First-principles data

Task: estimate the LAK on r²SCAN geometries result for a Ga atom (neighbours O at 1.80, 1.80 and 1.80 Å; H at 1.68 Å; nearest metal Ga at 3.03 Å; 1.68 Å from the defect) at an O vacancy holding one H (charge +1; as H on metal; the missing O was bonded to 2 Ga and 1 Zn; nearest metals Ga at 1.8 Å, Ga at 1.8 Å, Zn at 2.6 Å, Zn at 3.2 Å and Ga at 3.4 Å) in amorphous In-Ga-Zn-O (In:Ga:Zn = 1:3:6) (remark: such values missed their lab check; a learned potential made the glass).
Answer: NQCC C_Q for Ga-71 18.3 MHz and η_Q 0.24